We ran DFT (r2SCAN) on rhombohedral Sc4RuPd2Zn (#166) and found that its D_calc is 6.594 g cm⁻³, its average nearest-neighbour interatomic distance is 2.779 angstrom, its lattice parameter a is 4.623 angstrom, its c is 22.82 angstrom and its ⟨dNN⟩ (Ru site, 8-fold coordination) is 2.795 angstrom.